Calculated properties

r²SCAN predicts that CeZr3C2N2 [R-3m] has a formation energy from the elements of -1.44 eV per atom.
r²SCAN predicts that MgPd2Sn [I4/mmm] has a formation energy from the elements of -0.66 eV per atom.
r²SCAN gives Ni5Zn6Ga2 [I-43m] a formation energy from the elements of -0.23 eV per atom.
r²SCAN predicts that Ti2AgC [P4/nmm] has a formation energy from the elements of -0.50 eV per atom.
r²SCAN gives HfSnO4 [Cmmm] a formation energy from the elements of -2.81 eV per atom.
r2SCAN+rVV10 predicts that La2SnSb2Te2Se [P4/nmm] has a formation energy from the elements of -1.27 eV per atom.
r²SCAN gives TlSc5S6 [P-3m1] a formation energy from the elements of -1.94 eV per atom.
r²SCAN predicts that Dy2Mo3O12 [P-421m] has a formation energy from the elements of -2.73 eV per atom.